Computed values

- La3YSe8 (space group Cm): WC (remark: doubtful: it includes the strain energy of another functional's geometry) formation energy per atom -1.68 eV/atom
- Pd2GaAl2 (space group P-3m1): PBEsol V/N 15.8 Å³ per atom
- fluorite-type SnO2 (space group Fm-3m): SCAN+rVV10 formation energy per atom -1.68 eV/atom [expt.: SnO2 (tetragonal, P42/mnm): formation enthalpy -577.63 kJ/mol (298 K)]
- BeHgZnS3 (space group Imm2): r2SCAN+D4 V/N 19.4 Å³ per atom
- ordered Mg0.8Zn0.2Se (space group R3m): r²SCAN V/N 25.6 Å³ per atom
- BaSbO3 (space group R-3): PBEsol minimum optical phonon frequency ω_min at the Γ point (imaginary modes negative) 17.88 cm-1
- TaZr2MoP4 (space group Pmm2): PBEsol room-temperature resistivity 100.6 μΩ cm
- Cd5STe2Se2 (space group P1): r²SCAN me* 0.10 m0